Computed values

Task: estimate the GGA-PBEsol result for the cobalt nickel silicide CoNi3Si8 (space group C2/m) (+1% biaxial strain in the (100) plane).
Answer: density of electronic states g(E) within roughly 0.4 eV on either side of the Fermi level 0.209 states/eV per atom, total energy per atom referenced to zero strain 2.593 meV per atom and mean in-plane normal stress in the tension-positive convention 3.216 GPa

Q: What does GGA-PBEsol give for Sr3Nb2TiO9 (space group P-3m1) (+0.75% uniaxial strain along [0001])?
A: The density of electronic states g(E) within roughly 0.4 eV on either side of the Fermi level is 0.217 states/eV per atom, the total energy per atom referenced to zero strain is 0.395 meV per atom and the stress along the uniaxial loading direction (positive for tension) is 1.524 GPa.

Q: What does rSCAN give for the tungsten carbide W6C5 (space group C2/m)?
A: The density of electronic states g(E) within roughly 0.4 eV on either side of the Fermi level is 0.321 states/eV per atom.

Task: estimate the WC result for the yttrium antimonide Y5Sb3 (space group P6_3/mcm).
Answer: density of electronic states g(E) within roughly 0.4 eV on either side of the Fermi level 0.760 states/eV per atom

Q: What does GGA-PBE give for the ruthenium cobalt nickel silicide RuCo2NiSi8 (space group R3m) (-3% uniaxial strain along [1-100], other dimensions held)?
A: The density of electronic states g(E) within roughly 0.4 eV on either side of the Fermi level is 0.309 states/eV per atom, the total energy per atom referenced to zero strain is 10.11 meV per atom and the stress along the uniaxial loading direction (positive for tension) is -8.025 GPa.

Task: estimate the optB88-vdW result for ordered W0.5Mo0.5Te2 (space group P2_1/m) (+3.6% uniaxial strain along [100]) (remark: doubtful: the average over energy may be far from the value at the Fermi level itself, and can even change the other way).
Answer: density of electronic states g(E) within roughly 0.4 eV on either side of the Fermi level 0.371 states/eV per atom

Task: estimate the GGA-PBEsol result for SbAlPAs (space group Pmm2).
Answer: density of electronic states g(E) within roughly 0.4 eV on either side of the Fermi level 0.276 states/eV per atom

Task: estimate the SCAN result for Si6Ge5Sn (space group P3m1) (+2% uniaxial strain along [0001]).
Answer: density of electronic states g(E) within roughly 0.4 eV on either side of the Fermi level 0.073 states/eV per atom

Task: estimate the GGA-PBE result for W3TaO8 (space group P2/m).
Answer: density of electronic states g(E) within roughly 0.4 eV on either side of the Fermi level 0.390 states/eV per atom, arithmetic mean of the Voigt and Reuss shear moduli 137.3 GPa and Young's modulus (Voigt–Reuss–Hill average) 353.6 GPa

Q: What does r²SCAN give for YVAl6 (space group Fmm2)?
A: The density of electronic states g(E) within roughly 0.4 eV on either side of the Fermi level is 0.370 states/eV per atom.

Q: What does LAK give for the Hf-Ga compound Hf5Ga3 (space group P6_3/mcm) (+2.4% biaxial strain in the (0001) plane)?
A: The density of electronic states g(E) within roughly 0.4 eV on either side of the Fermi level is 0.637 states/eV per atom.

Q: What does GGA-PBE give for gamma′-Fe4C (space group Pm-3m) (no spin)?
A: The density of electronic states g(E) within roughly 0.4 eV on either side of the Fermi level is 2.063 states/eV per atom and the total energy with respect to the ferromagnetically initialised solution is 313.2 meV per Fe atom.